formula, symmetry, case, method, remark, result
MoSeTe, #6, +0.5% strain applied along the [001] axis, HSE06@PBE, -, calculated band gap E_g 1.17 eV
CdZnV₄O₈, #216, -, SevenNet-l3i5 (machine-learned potential), -, arithmetic mean of the Voigt and Reuss shear moduli 17.95 GPa; E_Hill 51.73 GPa; c11 150.4 GPa; c12 142.5 GPa; c44 42.68 GPa
SnSi, #51, -, GGA-PBE, -, volume 27.6 Å³ per atom
NaBaCeBiO₆, #216, -, DFT-LDA, doubtful: it includes the strain energy of another functional's geometry, formation energy per atom -2.48 eV atom⁻¹